Calculated properties

transition-state theory on r²SCAN-D4//ωB97M-V gives the gas-phase reaction Mg(iPr-amd)2 + H2O → Mg(OH)(iPr-amd) + HiPr-amd (iPr-amd: N,N'-diisopropylacetamidinato) (remark: not checked against measurements; the saddle lies below the separated products; the reactants first form a complex; a lower saddle may have been missed; the barrier from the reactants' complex may be much higher) a log10 k_eff (s⁻¹) per molecule at 100 Pa co-reactant pressure and 200 °C of 3.9, a log10 k_eff (s⁻¹) per molecule at 100 Pa co-reactant pressure and 300 °C of 5.0 and a log10 k_eff (s⁻¹) per molecule at 100 Pa co-reactant pressure and 400 °C of 5.1.

transition-state theory on ωB97M-V//PBE0-D3(BJ) gives the gas-phase reaction MnCp2 + HF → MnCpF + CpH (remark: not checked against measurements; a ground state's spin is unsure; the reactants first form a complex; the barrier from the reactants' complex may be much higher) a log10 k_eff (s⁻¹) per molecule at 100 Pa co-reactant pressure and 200 °C of 2.5, a log10 k_eff (s⁻¹) per molecule at 100 Pa co-reactant pressure and 300 °C of 2.4 and a log10 k_eff (s⁻¹) per molecule at 100 Pa co-reactant pressure and 400 °C of 2.4.

transition-state theory on PBE0-D3(BJ) predicts that the gas-phase reaction Rh(hfac)3 + H2 → RhH(hfac)2 + Hhfac (hfac: hexafluoroacetylacetonato) (remark: not checked against measurements; oxidative addition wasn't searched) has a log10 k_eff (s⁻¹) per molecule at 100 Pa co-reactant pressure and 200 °C of -11.6, a log10 k_eff (s⁻¹) per molecule at 100 Pa co-reactant pressure and 300 °C of -8.6 and a log10 k_eff (s⁻¹) per molecule at 100 Pa co-reactant pressure and 400 °C of -6.5.

transition-state theory on ωB97M-V//PBE0-D3(BJ) gives the gas-phase reaction Cr(Me-amd)3 + H2O → Cr(OH)(Me-amd)2 + HMe-amd (Me-amd: N,N'-dimethylacetamidinato) (remark: not checked against measurements; the saddle lies below the separated products; a lower saddle may have been missed; the barrier from the reactants' complex may be much higher) a log10 k_eff (s⁻¹) per molecule at 100 Pa co-reactant pressure and 200 °C of -2.2, a log10 k_eff (s⁻¹) per molecule at 100 Pa co-reactant pressure and 300 °C of -1.6 and a log10 k_eff (s⁻¹) per molecule at 100 Pa co-reactant pressure and 400 °C of -1.2.

transition-state theory on ωB97M-V//PBE0-D3(BJ) gives the gas-phase reaction MoO2(Me-amd)2 + H2 → MoO2H(Me-amd) + HMe-amd (Me-amd: N,N'-dimethylacetamidinato) (remark: not checked against measurements) a log10 k_eff (s⁻¹) per molecule at 100 Pa co-reactant pressure and 200 °C of -10.1, a log10 k_eff (s⁻¹) per molecule at 100 Pa co-reactant pressure and 300 °C of -7.7 and a log10 k_eff (s⁻¹) per molecule at 100 Pa co-reactant pressure and 400 °C of -6.1.

transition-state theory on ωB97M(2)//PBE0-D3(BJ) predicts that the gas-phase reaction SiH3Me + HF → SiH3F + CH4 (remark: not checked against measurements; the barrier from the reactants' complex may be much higher) has a log10 k_eff (s⁻¹) per molecule at 100 Pa co-reactant pressure and 200 °C of -14.0, a log10 k_eff (s⁻¹) per molecule at 100 Pa co-reactant pressure and 300 °C of -11.0 and a log10 k_eff (s⁻¹) per molecule at 100 Pa co-reactant pressure and 400 °C of -8.9.

transition-state theory on ωB97M(2)//PBE0-D3(BJ) gives the gas-phase reaction BF3 + H2O → BF2(OH) + HF (remark: not checked against measurements; the barrier from the reactants' complex may be much higher) a log10 k_eff (s⁻¹) per molecule at 100 Pa co-reactant pressure and 200 °C of -4.9, a log10 k_eff (s⁻¹) per molecule at 100 Pa co-reactant pressure and 300 °C of -3.5 and a log10 k_eff (s⁻¹) per molecule at 100 Pa co-reactant pressure and 400 °C of -2.5.

transition-state theory on ωB97M-V//PBE0-D3(BJ) gives the gas-phase reaction PH3 + HF → PH2F + H2 (remark: not checked against measurements; the barrier from the reactants' complex may be much higher) a log10 k_eff (s⁻¹) per molecule at 100 Pa co-reactant pressure and 200 °C of -24.1, a log10 k_eff (s⁻¹) per molecule at 100 Pa co-reactant pressure and 300 °C of -19.1 and a log10 k_eff (s⁻¹) per molecule at 100 Pa co-reactant pressure and 400 °C of -15.7.

transition-state theory on ωB97M-V//PBE0-D3(BJ) predicts that the gas-phase reaction Hf(MeCp)2Me(OMe) + NH3 → Hf(MeCp)2(NH2)(OMe) + CH4 (remark: not checked against measurements; the barrier from the reactants' complex may be much higher) has a log10 k_eff (s⁻¹) per molecule at 100 Pa co-reactant pressure and 200 °C of -9.7, a log10 k_eff (s⁻¹) per molecule at 100 Pa co-reactant pressure and 300 °C of -7.6 and a log10 k_eff (s⁻¹) per molecule at 100 Pa co-reactant pressure and 400 °C of -6.2.

transition-state theory on CCSD(T)//PBE0-D3(BJ) gives the gas-phase reaction Si2Cl6 + NH3 → SiCl3(NH2) + SiHCl3 (remark: not checked against measurements; the barrier from the reactants' complex may be much higher) a log10 k_eff (s⁻¹) per molecule at 100 Pa co-reactant pressure and 200 °C of -12.3, a log10 k_eff (s⁻¹) per molecule at 100 Pa co-reactant pressure and 300 °C of -9.6 and a log10 k_eff (s⁻¹) per molecule at 100 Pa co-reactant pressure and 400 °C of -7.6.

transition-state theory on PBE0-D3(BJ) gives the gas-phase reaction W(OiPr)6 + NH3 → W(NH2)(OiPr)5 + iPrOH (remark: not checked against measurements; the barrier from the reactants' complex may be much higher) a log10 k_eff (s⁻¹) per molecule at 100 Pa co-reactant pressure and 200 °C of -11.2, a log10 k_eff (s⁻¹) per molecule at 100 Pa co-reactant pressure and 300 °C of -8.8 and a log10 k_eff (s⁻¹) per molecule at 100 Pa co-reactant pressure and 400 °C of -7.2.

transition-state theory on ωB97M-V//PBE0-D3(BJ) gives the gas-phase reaction Si2Cl6 + HF → Si(SiCl3)FCl2 + HCl (remark: not checked against measurements; the barrier from the reactants' complex may be much higher) a log10 k_eff (s⁻¹) per molecule at 100 Pa co-reactant pressure and 200 °C of -7.7, a log10 k_eff (s⁻¹) per molecule at 100 Pa co-reactant pressure and 300 °C of -5.8 and a log10 k_eff (s⁻¹) per molecule at 100 Pa co-reactant pressure and 400 °C of -4.4.

transition-state theory on ωB97M-V//PBE0-D3(BJ) predicts that the gas-phase reaction MoO2I2 + SiH4 → MoO2HI + SiH3I (remark: not checked against measurements) has a log10 k_eff (s⁻¹) per molecule at 100 Pa co-reactant pressure and 200 °C of -9.7, a log10 k_eff (s⁻¹) per molecule at 100 Pa co-reactant pressure and 300 °C of -7.5 and a log10 k_eff (s⁻¹) per molecule at 100 Pa co-reactant pressure and 400 °C of -5.9.

transition-state theory on CCSD(T)//PBE0-D3(BJ) gives the gas-phase reaction WF5 + SiH4 → WHF4 + SiH3F (remark: not checked against measurements) a log10 k_eff (s⁻¹) per molecule at 100 Pa co-reactant pressure and 200 °C of -2.0, a log10 k_eff (s⁻¹) per molecule at 100 Pa co-reactant pressure and 300 °C of -1.2 and a log10 k_eff (s⁻¹) per molecule at 100 Pa co-reactant pressure and 400 °C of -0.7.

transition-state theory on ωB97M-V//PBE0-D3(BJ) gives the gas-phase reaction Ta(OMe)5 + HF → TaF(OMe)4 + MeOH (remark: not checked against measurements; the reactants first form a complex; a lower saddle may have been missed; the barrier from the reactants' complex may be much higher) a log10 k_eff (s⁻¹) per molecule at 100 Pa co-reactant pressure and 200 °C of 5.9, a log10 k_eff (s⁻¹) per molecule at 100 Pa co-reactant pressure and 300 °C of 5.3 and a log10 k_eff (s⁻¹) per molecule at 100 Pa co-reactant pressure and 400 °C of 4.8.

transition-state theory on ωB97M-V//PBE0-D3(BJ) predicts that the gas-phase reaction GeF4 + H2O → GeF3(OH) + HF (remark: not checked against measurements; the barrier from the reactants' complex may be much higher) has a log10 k_eff (s⁻¹) per molecule at 100 Pa co-reactant pressure and 200 °C of -2.4, a log10 k_eff (s⁻¹) per molecule at 100 Pa co-reactant pressure and 300 °C of -1.5 and a log10 k_eff (s⁻¹) per molecule at 100 Pa co-reactant pressure and 400 °C of -0.8.